Crystal  Case  Theory  Remark  Result
Ta(110) (clean surface)  surface Ta atom (bonded to H and 10 Ta, and to C of the adsorbate; 0.1 Å above the adsorbate-free surface's top heavy atom; one of 2 alike) beside the adsorbed product of the step OMe* → H2C=O* + H* (earlier: OMe is adsorbed alone), adsorbed at an areal density of 0.81/nm²  RPBE ΔSCF on r2SCAN+rVV10 geometries  the product may have lower forms  Ta 4f7/2 core-level binding energy relative to EF (calibrated against one experimental peak) 22.03 eV; EB(Ta 4f7/2) − EB(substrate Ta 4f7/2) 0.47 eV
bare θ-TaN(0001), ending in Ta  surface Ta atom (bonded to H and 3 N, and to C and Si of the adsorbate; 0.1 Å above the adsorbate-free surface's top heavy atom) beside reacted SiMe3(NMe2) (split into C4H12NSi (on Ta), CH2 (on Ta) and H (on Ta)), adsorbed at an areal density of 1.12/nm²  PBEsol ΔSCF on r2SCAN+rVV10 geometries  its lab check passed, but had no case like this; the surface is metastable, as it has a lower form; its calibration, in a metal, may not carry over; other products may be lower  Ta 4f7/2 core-level binding energy relative to EF (calibrated against one experimental peak) 22.63 eV